DFT results

r2SCAN+U gives triclinic MgCr<sub>3</sub>(SO<sub>4</sub>)<sub>3</sub>(SeO<sub>4</sub>)<sub>3</sub> (P1, #1) a pressure coefficient of the band gap dE_g/dP of 27.4 meV/GPa, a calculated hydrostatic deformation potential of the gap (dE_g/dlnV) of -1.50 eV, a calculated volume deformation potential of the minimum direct band gap of -1.73 eV, a log-log slope of magnetic moment versus volume of 0.27 and a bulk modulus −V(∂P/∂V) of 54.9 GPa.

r²SCAN gives monoclinic CaFeAl<sub>11</sub> (C2/m, #12) a plasma energy ħω_p of 4.08 eV, an RMS Fermi velocity of 5.14 ×10⁵ m/s, a product of electrical resistivity ρ and carrier mean free path λ of 17.1 ×10⁻¹⁶ Ω m², a smallest intraband plasma frequency of 3.07 eV, a max. plasma freq. of 4.50 eV and an electrical resistivity times electron mean free path (ρ·λ) for transport along the best axis of 14.2 ×10⁻¹⁶ Ω m².

r²SCAN gives Tl2GaCrO6 (C2/m) a Tl 6s orbital occupancy per atom of 0.8, a mean energy of the filled thallium 6s states measured from the Fermi level of -6.30 eV, a Tl 6p orbital occupancy per atom of 0.7, a mean energy of the filled thallium 6p states measured from the Fermi level of -4.14 eV, a Ga 4s orbital occupancy per atom of 0.5 and a mean energy of the filled gallium 4s states measured from the Fermi level of -7.03 eV.

r2SCAN with spin–orbit coupling predicts that monoclinic C<sub>15</sub>H<sub>15</sub>NO (P2<sub>1</sub>, #4) has a SOC-induced valence-band spin splitting of 0.00 meV and a conduction band spin-splitting energy of 0.00 meV.

r²SCAN gives tetragonal Hf<sub>2</sub>CuIn (I4/mmm, #139) a bare intraband plasma frequency ħω_p of 2.50 eV, an energy of the lowest-lying plasmon of 14.02 eV, a solar absorptance at zero transmittance of 45 %, a daylight transmission at 10 nm thickness of 30 %, a hyperbolic window width of 0.00 eV and a mean imaginary part of the interband dielectric function from 800 to 2500 nm of 41.

r²SCAN predicts that orthorhombic ZrPt<sub>4</sub>Zn<sub>3</sub> (Pmma, #51) has an ε<sub>1</sub> at 633 nm of -2.8 and an ε<sub>2</sub> at 633 nm of 20.

r2SCAN+rVV10 gives triclinic C<sub>10</sub>H<sub>9</sub>BrN<sub>4</sub>OS (P-1, #2) an energy above the hull (EAH) of 306 meV per atom, a cohesive energy (E<sub>coh</sub>) of 4.83 eV per atom and a crystal density of 1.83 g/cm3.

r²SCAN gives triclinic Zr<sub>6</sub>PdN (P-1, #2) a CIELAB lightness of 79, an a* of 0.00, a CIELAB yellow-blue coordinate b* of 2 and a CIELAB chroma C* of 2.

r2SCAN+rVV10 shifted to the HSE06 gap predicts that monoclinic Cs<sub>3</sub>InO<sub>3</sub> (P2<sub>1</sub>/c, #14) has a n(0) of 1.84, an ε<sub>inf</sub> of 3.38, a refractive index at 589 nm of 1.88, a birefringence in the long-wavelength limit of 0.026, a refractive-index anisotropy at 589 nm of 0.029 and an Abbe number of 25.

r²SCAN predicts that rhombohedral La<sub>2</sub>Pd<sub>15</sub>Au<sub>2</sub> (R-3m, #166) has a minimum Pd–Pd interatomic distance of 2.63 angstrom, a minimum Au–Au interatomic distance of 2.75 angstrom and a nearest-neighbour La–Pd distance of 3.20 angstrom.

r²SCAN gives tetragonal YNi<sub>4</sub>Rh<sub>2</sub> (I4/mmm, #139) an atomic volume of 14 Å3/atom.

r²SCAN predicts that monoclinic ordered Ba<sub>2.5</sub>Sr<sub>0.5</sub>Pd<sub>2</sub> (C2/m, #12) has a magnetization M of 0.1 μB per atom.

HSE06 gives monoclinic C<sub>10</sub>H<sub>24</sub>Cl<sub>2</sub>GeP<sub>2</sub> (C2/c, #15) a calculated band gap of 4.8 eV.

r2SCAN+rVV10 gives Sr2In2Bi2P (C2/m) a stiffness matrix element C<sub>46</sub> of -0.7 GPa.

r2SCAN+rVV10 gives monoclinic PdN<sub>2</sub>F<sub>3</sub> (C2/m, #12) a Bader volume averaged over Pd sites of 12.1 Å^3, a Bader volume averaged over N sites of 14.1 Å^3 and a Bader volume averaged over F sites of 14.9 Å^3.

r²SCAN predicts that rhombohedral Rb<sub>3</sub>(B<sub>12</sub>H<sub>12</sub>)I (R-3m, #166) has a stiffness matrix element C<sub>11</sub> of 26.0 GPa, a stiffness matrix element C<sub>12</sub> of 9.5 GPa, a stiffness matrix element C<sub>13</sub> of 10.2 GPa, a stiffness matrix element C<sub>33</sub> of 22.2 GPa, a stiffness matrix element C<sub>44</sub> of 12.9 GPa and a stiffness matrix element C<sub>14</sub> of 2.0 GPa.

r²SCAN gives Sr2Ag5Al3 (Ibam) a formation energy per atom of -0.2 eV per atom.

r2SCAN+rVV10 shifted to the HSE06 gap gives tetragonal CaGa<sub>2</sub>Te<sub>4</sub> (I422, #97) a n<sub>⊥c</sub> (λ = 589 nm) of 3.51 and a refractive index n in the crystallographic c direction at λ = 589 nm of 3.94.

r²SCAN gives orthorhombic LaYCu<sub>4</sub> (Immm, #71) an ε<sub>2</sub>^inter(0.5 eV) of 94, an ε<sub>2</sub>^inter(0.75 eV) of 76, an ε<sub>2</sub>^inter(1 eV) of 45, an ε<sub>2</sub>^inter(1.25 eV) of 30, an ε<sub>2</sub>^inter(1.5 eV) of 19 and an ε<sub>2</sub>^inter(2 eV) of 7.1.

r2SCAN+U predicts that rhombohedral FeCr(PO<sub>4</sub>)<sub>2</sub> (R3, #146) has a K<sub>0</sub> of 161 GPa.

r2SCAN with spin–orbit coupling gives monoclinic C<sub>8</sub>H<sub>16</sub>HgN<sub>6</sub>S<sub>2</sub> (C2/c, #15) a SOC-induced valence-band spin splitting of 0.00 meV, a k-linear spin-splitting coefficient of the valence band of 0.00 eV Å, a conduction band spin-splitting energy of 0.00 meV and a spin-splitting coefficient α<sub>CB</sub> of 0.00 eV Å.

When Co2P (C23, Pnma) is measured, the density is 7.5 g/cm³. r²SCAN gives monoclinic Co<sub>2</sub>P (Pm, #6) a shear modulus of 101 GPa, an elastic modulus (E) of 264 GPa, a Poisson's ratio of 0.30, a crystal density of 7.77 g/cm3, a bulk modulus −V(∂P/∂V) of 222 GPa and an A<sub>U</sub> of 0.23.

r²SCAN gives La3Cu2In3 (C2/m) a shear modulus of 20.6 GPa, an elastic modulus (E) of 54.7 GPa, a Poisson's ratio of 0.33, a crystal density of 7.11 g/cm3, a bulk modulus −V(∂P/∂V) of 49.5 GPa and an A<sub>U</sub> of 2.5.

r²SCAN predicts that orthorhombic Sc<sub>2</sub>Cu<sub>3</sub> (Cmce, #64) has an ε<sub>2</sub>^inter(3 eV) of 10 and an ε<sub>2</sub>^inter(5 eV) of 7.0.